{"formula": "tBuCOOH adsorbed on bare Ru(0001)", "case": "coverage 0.99 per nm², intact", "xc": "rev-vdW-DF2", "shortest adsorbate–surface O–Ru distance [Å]": 2.13}